formula, symmetry, case, theory, binding energy (positive if they attract) (Ca_Zr(-2) + Ta_Zr(+1) → Ca_Zr–Ta_Zr(-1)) [eV], binding energy (positive if they attract) (Ca_Zr(-2) + Ta_Zr(0) → Ca_Zr–Ta_Zr(-2)) [eV]
monoclinic ZrO2, P21/c, Ca on Zr's site next to Ta on Zr's site, HSE, 0.51, 0.13